Crystal & Symmetry & Case & Functional & Remark & Principal ⁷⁵As hyperfine value (smallest in size) [MHz] & Principal ⁷⁵As hyperfine value (middle in size) [MHz] & Principal ⁷⁵As hyperfine value (largest in size) [MHz] \\
\hline
cubic GaAs & - & S$_{\mathrm{As}}$-Vac$_{\mathrm{Ga}}$ associate, charge 0, spin 1, about Cs symmetry, nucleus: As with 4 Ga at 2.45 to 2.48 Å, 4.11 Å from the atom with the most spin, mean of 2 alike & HSE06 & the ground state is unsure; the isotropic part lacks core polarization; in a test radical the isotropic part was over 25% off the all-electron value & 5.63 & 6.20 & 30.2 \\
4H-SiC & P63mc & As on Si's site next to Mg on Si's site, 4H polytype, charge +1, spin 1, on the hexagonal site of Si and the quasi-cubic site of Si, about Cs symmetry, nucleus: As with 4 C at 1.87 to 1.94 Å, part of the defect, 5.0 Å from the atom with the most spin & HSE06 & the isotropic part lacks core polarization; in a test radical the isotropic part was over 25% off the all-electron value & -0.07 & -0.17 & 1.73 \\